Calculated properties

wurtzite GaN (space group P63mc), Ru on Ga's site, charge +2, spin 1/2, about Cs symmetry, nucleus: Ga with 4 N at 1.92 to 2.02 Å, 3.24 Å from the atom with the most spin, mean of 2 alike | r²SCAN on HSE06 geometries | quadrupole coupling eQVzz/h of ⁶⁹Ga: 26.6 MHz | net spin on the atom (in its Voronoi cell): 0.003 electrons
beta-Ga2O3 (space group C2/m), tellurium substitutional on oxygen (Te(O)), charge +1, spin 1/2, on the O site with 3 Ga at a mean 1.91 Å, about Cs symmetry, nucleus: Ga with 3 O at 1.82 to 1.83 Å and 1 Te at 2.51 Å, 2.51 Å from the atom with the most spin | PBEsol on HSE06 geometries (remark: this charge is never the stable one) | quadrupole coupling eQVzz/h of ⁶⁹Ga: 45.2 MHz | net spin on the atom (in its Voronoi cell): 0.004 electrons